Calculated properties

Ga2Ir2ScMg (space group P-3m1), (11-20) slab, t_film = 8.7 Å
functional: optB88-vdW
remark: doubtful
near-Fermi-level density of states (DOS, window half-width ≈ 0.2 eV): 0.452 states/eV per atom

AgHf2S4 (space group Fd-3m), Au substituting for Ag, 12.5% Au substitution
functional: optB88-vdW
near-Fermi-level density of states (DOS, window half-width ≈ 0.4 eV): 0.366 states/eV per atom

CuNi2Te6 (space group C2/m)
functional: r²SCAN+rVV10
near-Fermi-level density of states (DOS, window half-width ≈ 0.4 eV): 0.540 states/eV per atom

PbCa4GeO8 (space group Cmmm)
functional: HSE06 hybrid DFT
average distance from Pb to its 6 nearest neighbors: 2.087 Å

InSe (space group Pmmn), Cd substituting for In (6-fold site), 1 out of 12
functional: r²SCAN+rVV10
energy of substitution: 0.11 eV

Ga3RhSc4 (space group P4/mmm), (110) slab, t_film = 9.3 Å
functional: HSE06 hybrid DFT
near-Fermi-level density of states (DOS, window half-width ≈ 0.2 eV): 0.546 states/eV per atom

Cu3AsS4 (space group P-43m), Ir substituting for As, 1 in 4
functional: DFT (PBEsol)
near-Fermi-level density of states (DOS, window half-width ≈ 0.4 eV): 0.392 states/eV per atom

PtMgLiSb (space group F-43m), (110) slab, t_film = 4.6 Å
functional: rMS-RPBEl
vacuum work function: 3.36 eV

MnAsS4 (space group C2/m)
functional: rVV10
bulk modulus K: 42 GPa

USbTe (space group P4/nmm), neutral Sb antisite on the Te site, relative to the pure elements, supercell of 24 atoms
functional: DFT (PBEsol)
formation enthalpy: 0.78 eV

Ti2Pt2InBi (space group I-42d), (110) surface, 8.8 Å film
functional: r2SCAN meta-GGA
vacuum work function: 4.12 eV

Cu2Ca3O5 (space group Immm), (010) slab, t_film = 5.7 Å
functional: HSE06 hybrid DFT
theoretical minimum vertical band gap: 1.137 eV

TaCrC2 (space group P4/mmm), (110) slab, t_film = 4.3 Å
functional: MACE-MPA-0 (machine-learned potential)
specific surface energy: 1.72 J/m2

Bi2CaO4 (space group C2/m), (001) slab, t_film = 12.2 Å
functional: WC
electron affinity: 3.41 eV

Pd5SnSe (space group P4/mmm), neutral Pd vacancy (12-fold site), 28-atom cell, from the pure elements
functional: DFT (PBEsol)
formation enthalpy: 1.10 eV

Al5Mo (space group P6_322), Be substituting for Al (site 1 of 3), 1 out of 40
functional: DFT (PBEsol)
near-Fermi-level density of states (DOS, window half-width ≈ 0.4 eV): 0.208 states/eV per atom

MoCuO4-III (space group P-1), (010) slab, t_film = 14.5 Å
functional: HSE06 hybrid DFT
remark: not the ground state; doubtful: two programs disagree under PBEsol
total magnetic moment per atom: 0.17 μB/atom

SnWTa2S8 (space group P1)
functional: rVV10
near-Fermi-level density of states (DOS, window half-width ≈ 0.4 eV): 0.381 states/eV per atom

Cd2BaK2Te4 (space group P-1), Hg substituting for Cd, 1 out of 6
functional: DD-RSH-CAM
theoretical largest gap near EF: 2.391 eV
theoretical energy gap between occupied and unoccupied states: 2.391 eV

Sn2AgPd2 (space group P-3m1), (10-10) slab, t_film = 11.8 Å
functional: PET-OMat-S (machine-learned potential)
specific surface energy: 1.00 J/m2

Ga2LaSr (space group P-1)
functional: r2SCAN meta-GGA
near-Fermi-level density of states (DOS, window half-width ≈ 0.4 eV): 0.706 states/eV per atom

ZnCu2Sr2 (space group C2/m)
functional: HSE06 hybrid DFT
cell volume per atom: 25.8 Å³ per atom

GaAl4N5 (space group I4/m), (110) surface, 13.7 Å film
functional: DFT (PBEsol)
IP: 5.20 eV

Pb4CdS5 (space group I4/m)
functional: r²SCAN+SOC
ΔHf: -0.59 eV/atom

ordered Si0.5Ge0.5 (space group P2_1/m), neutral Ge monovacancy (site 1 of 3), Ge-rich limit, 48-atom supercell
functional: DFT (PBEsol)
formation enthalpy: 3.50 eV

HfGeO4 (space group P-42_1m), (100) slab, t_film = 9.2 Å
functional: WC
remark: doubtful: it includes the strain energy of another functional's geometry
specific surface energy: 1.21 J/m2

Ti5GeSb2 (space group I4/mcm), (101) slab, t_film = 6.9 Å
functional: r²SCAN+D3(BJ)-ATM
near-Fermi-level density of states (DOS, window half-width ≈ 0.2 eV): 1.124 states/eV per atom

TiMn2Al (space group Fm-3m)
functional: PBEsol+DMFT
maximum long-time d-shell magnetic moment in the paramagnetic phase: 1.419 μB
max. instantaneous d moment: 2.352 μB

HgO (space group P3_221), Au substituting for Hg, 1 out of 12
functional: HSE06+D3(BJ)
theoretical energy gap between occupied and unoccupied states: 1.338 eV
total magnetization of the cell: 1 μB
largest local magnetic moment (spin contribution): 0.384 μB

SnIn2ZnSr (space group I4mm), (100) slab, t_film = 9.5 Å
functional: PET-OMat-S (machine-learned potential)
specific surface energy: 0.44 J/m2

Cu2Pt6Ca3Ba (space group R3m)
functional: DFT (PBEsol)
bulk modulus K: 124 GPa

CoV15 (space group Cmmm), neutral vanadium monovacancy (site 3 of 7), Co-rich limit, 32-atom supercell
functional: DFT (PBEsol)
formation enthalpy: 2.21 eV